HSE06 hybrid DFT gives Cu3TaS3Te (space group R3m) a formation enthalpy of -0.67 eV atom⁻¹.

mBEEF predicts that Co6NiTa2Si2 (space group P3m1) (remark: doubtful: it includes the strain energy of another functional's geometry) has a formation enthalpy of -0.17 eV atom⁻¹.

SevenNet-0 (machine-learned potential) gives PbMgAsO$_{4}$F (space group C2/c) a formation enthalpy of -1.96 eV atom⁻¹.

HSE06 hybrid DFT gives intermetallic Mn$_{3}$Pt$_{12}$Cu (space group P4/mmm) a formation enthalpy of -0.49 eV atom⁻¹.

DFT (PBEsol) predicts that BaHfAs$_{2}$ (barium hafnium arsenide) (space group P6$_{3}$/mmc) has a formation enthalpy of -1.07 eV atom⁻¹.

rMS-RPBEl predicts that intermetallic AuPd$_{2}$AgSn$_{2}$ (space group P3m1) has a formation enthalpy of -0.28 eV atom⁻¹.

DFT (PBEsol) predicts that Cs2Sb2TeSe3 (space group P1) has a formation enthalpy of -0.62 eV atom⁻¹.

OFR2 gives antiperovskite Ca$_{3}$SnO a formation enthalpy of -1.71 eV atom⁻¹.

DFT-LDA predicts that HfZrSeS5 (space group Pm) (remark: doubtful: it includes the strain energy of another functional's geometry) has a formation enthalpy of -1.36 eV atom⁻¹.

PET-OMat-S (machine-learned potential) gives intermetallic RhCu$_{11}$ (space group C2/m) a formation enthalpy of 0.00 eV atom⁻¹.

optPBE-vdW predicts that Cd4ZnSe3STe (space group C2) (C2 order with 40% unlike pairs) (remark: doubtful: it includes the strain energy of another functional's geometry) has a formation enthalpy of -0.59 eV atom⁻¹.

HSE06 hybrid DFT gives Sc$_{2}$CoCrO$_{6}$ (scandium cobalt chromium oxide) (space group R$\bar{3}$) a formation enthalpy of -2.70 eV atom⁻¹.